DFT results

Calculations on an isolated slab of 6 cation layers cleaved from bulk rutile TiO2 (P42/mnm) along the (110) plane (2×1 cell, bare, doped with 1 La for Ti and 1 F for O per 38 Å² cell, dopants in the second cation layer) with one-shot HSE06 on r²SCAN+rVV10 orbitals and geometries (remark: not checked against measurements; one-shot gaps come out too wide in this compound; the k-mesh can miss a band edge) yield a depth of the conduction band minimum below the vacuum level of the face near the dopants of 4.78 eV, an electron affinity χ on the far side of the film of 4.34 eV and a theoretical electronic band gap (counting any surface states) of 3.89 eV.

Calculations on the (Zr_Y–H_i) defect complex in cubic yttrium oxide (charge -1, C1 symmetry, local vibrational mode: the 3rd highest of 3) with DFT (r2SCAN) yield a harmonic frequency ω of 954 cm-1 and a harmonic LVM frequency ω after D-for-H substitution at the defect of 701 cm-1.

Calculations on the removal of one surface atom as CuBr(g) on initially clean Cu2O(111) with 0.8 adsorbed HBr molecules per nm² (1.24 nm² cell) with HSE06//r²SCAN+rVV10 (remark: not checked against measurements; a rebuilt layer, which a real surface needn't reach; an upper bound) yield a removal energy at the easiest site found, with any ligands taken from the surface of 2.95 eV.

With r²SCAN + transition-state theory with a kT/h prefactor, we obtain for a C₃-back-bonded Si dangling bond near the polar-face interfaces of nitrided SiO2 with 4H-SiC (0.7 Å into the 4H-SiC from interface 1, the Si face, (0001), of 4H-SiC against nitrided SiO2, total charge 0, reaction: Si-H → H in one of that atom's back bonds) (remark: one path at one site in one model; the same calculation in HSE06 missed its lab check) a log10 of the zero-point-energy-corrected forward reaction frequency in Hz (s⁻¹) at 125 °C of -28.5 and a log10 of the zero-point-energy-corrected forward reaction frequency in Hz (s⁻¹) at 400 °C of -11.4.

Calculations on an ordered monolayer of the phosphonic acid C6H6F9O3P (R-PO(OH)2 → RPO3H* + ½ H2, R = 1H,1H,2H,2H-perfluorohexyl) on bare Ru(0001) with rev-vdW-DF2 (remark: this kind of calculation missed its lab check) yield a most stable coverage by energy per molecule (among 2.27, 2.65 and 3.17) of 3.17 molecules/nm².

Calculations on a Zn atom (bonded to 4 O at 1.89 to 2.06 Å) in amorphous Ga-Zn-O with Ga:Zn = 1:1 (defect-free, quenched sample 8) with DFT (r2SCAN) (remark: such values missed their lab check; a learned potential made the glass) yield a ⁶⁷Zn NQCC (C_Q) of 15.6 MHz and a quadrupolar asymmetry of 0.28.

Calculations on P42/nmc tetragonal ZrO2 containing 12.5% scandium and 6.25% molybdenum on the metal sites (stress-free, one quasi-random Zr26Sc4Mo2O64 cell) with HSE06 on r²SCAN+rVV10 geometries (remark: the same calculation in r2SCAN+rVV10 missed its lab check) yield a total energy difference with respect to the polar Pca2_1 polymorph of -7.3 meV per formula unit.

Calculations on an ordered substitutional alloy with Al occupying 1/16 of the W sites in tungsten in Im-3m, #229 (neutral W15Al cell of symmetry Pm-3m, in tension along [100], other stresses relaxed) with DFT (PBEsol) yield a Cauchy stress at 1% tensile strain of 3.81 GPa, a Cauchy stress at 2.5% tensile strain of 8.99 GPa, a Cauchy stress at 5% tensile strain of 16.2 GPa, a Cauchy stress at 7.5% tensile strain of 21.5 GPa, a Cauchy stress at 10% tensile strain of 24.3 GPa and a Cauchy stress at 12.5% tensile strain of 25.6 GPa.

Calculations on S_O in magnesium aluminate spinel with r²SCAN with HSE06 band edges (remark: an unsure finite-size correction; the host's gap may be too narrow) yield a (2+/4+) thermodynamic transition level above the valence band edge of 1.18 eV and a (2+/4+) thermodynamic transition level below the conduction band edge of 6.00 eV.

With hybrid DFT (HSE06), we obtain for S on N's site next to a vacancy of N in wurtzite AlN in P63mc (charge -1, spin 1/2, about C1 symmetry, nucleus: N with 4 Al at 1.86 to 1.97 Å, 1.97 Å from the atom with the most spin) a p contribution to the site's PAW-sphere spin magnetisation of 0.031 electrons.

With hybrid DFT (HSE06), we obtain for the (Bi_Ge–V_Ge) defect complex in diamond-cubic germanium (at the measured lattice, charge 0, spin 1/2, about Cs symmetry, nucleus: Ge with 3 Ge at 2.44 to 2.45 Å and 1 Bi at 2.76 Å, 4.58 Å from the atom with the most spin, mean of 2 alike) (remark: probably depends on the cell's size; sensitive to the k-mesh; the isotropic part lacks core polarization) an isotropic ⁷³Ge hyperfine constant of -7.08 MHz and a ⁷³Ge axial hyperfine parameter b (defined by A∥ = a + 2b) of -2.21 MHz.

With r²SCAN+rVV10, we obtain for antipolar Pbca-ZrO2 with 12.5% of the host cations replaced by titanium (clamped to the polar phase's (001) plane at -2% biaxial strain, in its own lowest orientation, one quasi-random Zr28Ti4O64 cell) a Q_Bader(Ti), mean of 2.35 e, a Q_Bader(Zr), mean of 2.69 e and a Q_Bader(O), mean of -1.32 e.

Calculations on the fragmentation of surface-bound SiH3N(CH3)2 into N(CH3)2 and SiH3 adsorbates on Si-terminated TaSi2(10-12) after preadsorption of 7.9 × 10¹⁴ Br atoms/cm² (1.53 nm² cell) with r²SCAN+rVV10//rev-vdW-DF2 (remark: the same calculation in rev-vdW-DF2 missed its lab check on clean surfaces' barriers; the layer has a lower arrangement that the search missed; the saddle has no imaginary mode on a rigid slab; the surface itself rearranges; the layer rearranges into a higher form than its reference, and a lower one may exist; may include a further rebuilding of the surface; a lower path, on which other bonds change too, may exist; it binds differently on the clean surface) yield a transition-state energy relative to that on the clean surface, both referenced to the gas phase of 4.71 eV.

With harmonic transition-state theory on r²SCAN+rVV10//rev-vdW-DF2, we obtain for NH2* → NH* + H* on Mo(321) precovered with 14.4 × 10¹⁴ NH cm⁻² (1.11 nm² cell) (remark: the same calculation in rev-vdW-DF2 missed its lab check on clean surfaces' barriers; the barrier may be too high, as the path starts above the reactants' lowest state; the layer rearranges into a higher form than its reference, and a lower one may exist; the search may have missed a lower arrangement of the layer) a log₁₀ of the forward rate constant kf (s⁻¹) at 200 °C of -4.7, a log₁₀ of the forward rate constant kf (s⁻¹) at 300 °C of -1.6, a log₁₀ of the forward rate constant kf (s⁻¹) at 400 °C of 0.6 and a log10 of the site-normalized backward rate constant in s⁻¹ at unit coverages, 300 °C of -1.7.

Calculations on the (Ga_Al–Mg_Al) defect complex in α-alumina (charge 0, spin 1/2, about C1 symmetry, nucleus: Al with 6 O at 1.83 to 2.00 Å, 1.95 Å from the atom with the most spin) with r²SCAN on HSE06 geometries (remark: the isotropic part lacks core polarization) yield a ²⁷Al Fermi contact coupling A_iso of -12.3 MHz and a ²⁷Al dipolar hyperfine coupling b (A∥ = a_iso + 2b) of 0.63 MHz.

With DD-r²SCAN, we obtain for Co_Ti in rutile (titanium dioxide) (net spin 4 μB at charge -1 and 3 μB at charge -2) (remark: the spin is unsure; depends on the cell's size) a mass-weighted displacement ΔQ between charge states -1 and -2 of 1.65 amu^½ Å and a peak atomic displacement for the -1/-2 charge-state pair of 0.08 Å.